According to r2SCAN, triclinic RhPtF6 [#2] has an enthalpy of formation of -1.54 eV/atom. At the r2SCAN level, orthorhombic Ru3NbY2 [#65] shows an enthalpy of formation of -0.36 eV/atom. According to r2SCAN, tetragonal GaRh5Y2B2 [#127] has an enthalpy of formation of -0.87 eV/atom. At the r2SCAN level, tetragonal ZnPd2Ni [#139] shows an enthalpy of formation of -0.28 eV/atom. According to r²SCAN+rVV10, triclinic C14H14Br2O2Se [#2] has an enthalpy of formation of -0.12 eV/atom. At the r2SCAN level, Ho2Rh3Sn5 [Cmc21] shows an enthalpy of formation of -0.75 eV/atom. At the r2SCAN level, tetragonal CuFe3Ti4 [#123] shows an enthalpy of formation of -0.18 eV/atom. At the r2SCAN level, Ba5PuN4H2 [Amm2] shows an enthalpy of formation of -0.82 eV/atom. At the r²SCAN+U level, rhombohedral Cu3NiO6H6Br2 [#166] shows an enthalpy of formation of -0.97 eV/atom. At the r²SCAN+rVV10 level, monoclinic Bi3SbSe3 [#11] shows an enthalpy of formation of -0.24 eV/atom. At the r²SCAN+rVV10 level, ScGeTe3 [P21/m] shows an enthalpy of formation of -0.65 eV/atom. According to r²SCAN+rVV10, triclinic C11H11CaNO7 [#2] has an enthalpy of formation of -0.70 eV/atom. At the r²SCAN+U level, orthorhombic UTl2F6 [#71] shows an enthalpy of formation of -3.12 eV/atom. At the r2SCAN level, trigonal Zn6CuHf2 [#164] shows an enthalpy of formation of -0.17 eV/atom. According to r2SCAN, La4Ni2N [C2/m] has an enthalpy of formation of -0.56 eV/atom. According to r²SCAN+U, Sr4CoNbO8 [Cmmm] has an enthalpy of formation of -2.90 eV/atom. At the r²SCAN+rVV10 level, triclinic C18H24CuN2O16S2 [#2] shows an enthalpy of formation of -0.59 eV/atom. According to r2SCAN, orthorhombic RhMn3Ti4 [#47] has an enthalpy of formation of -0.34 eV/atom. According to r2SCAN, monoclinic AlFe4Y4 [#12] has an enthalpy of formation of 0.00 eV/atom. According to r²SCAN+rVV10, orthorhombic YGeTe4 [#36] has an enthalpy of formation of -0.67 eV/atom. According to r²SCAN+rVV10, cubic TiRb2At6 [#225] has an enthalpy of formation of -1.02 eV/atom. At the r²SCAN+rVV10 level, triclinic C9H8CuN4O3 [#2] shows an enthalpy of formation of -0.14 eV/atom. At the r²SCAN+rVV10 level, monoclinic GaAuBr5 [#15] shows an enthalpy of formation of -0.54 eV/atom. According to r2SCAN, orthorhombic InYLa3 [#63] has an enthalpy of formation of -0.25 eV/atom.